Calculated properties

Crystal	Space group	Case	Theory	Result
TiGeO4	P2_1/c	Cr dopant on a Ti site (CrTi), in the growth that favours it most	r²SCAN with HSE06 band edges	formation energy with Fermi level in mid gap 0.06 eV
MgTi4InC2	P-6m2	-	r2SCAN	mean Bader charge (C) -2.35 e
Sr3Pt2Sn3	C2/m	-	r2SCAN	field gradient Vzz (Pt) 36.7 ×10²¹ V/m²; field gradient's asymmetry (Pt) 0.46
HfFeCo	Imma	-	r²SCAN + spin-orbit coupling	magnetic anisotropy constant 0.31 MJ/m³; magnetic anisotropy energy 0.041 meV per magnetic atom; magnetic anisotropy field 0.96 T; magnetic hardness parameter 0.77; bound on the energy product 130 kJ/m³
BaCaAl	I4mm	-	r2SCAN	field gradient Vzz (Ba) -5.70 ×10²¹ V/m²; field gradient's asymmetry (Ba) 0.10; quadrupole coupling size (Ba) 32.5 MHz; highest NQR line (Ba) 16.3 MHz; field gradient's asymmetry (Ca) 0.05
V7Ru	Im-3m	-	r2SCAN	shear modulus 41.5 GPa; Young's modulus 117 GPa; universal anisotropy index 2.2
MnNi2Cu	P4/mmm	-	r²SCAN + spin-orbit coupling	orbital moments (spins along c, Mn) 0.011 μB; orbital moments (spins along a, Mn) 0.014 μB
PtRu2O6	P-3m1	-	r2SCAN	Neel temperature 27 K; Curie Weiss temperature -224 K; magnon bandwidth 88 meV; fastest magnon speed 30 km/s